DFT results

formula	symmetry	case	theory	N(E) within ~0.2 eV of EF [states/eV per atom]
Ti₃W₃Al₂	R32	(101̄0) facet, 6.1 Å thick film	r2SCAN meta-GGA	0.829
Ti₃Rh	Cmcm	(001) facet, 8.8 Å thick film	DFT (PBEsol)	1.282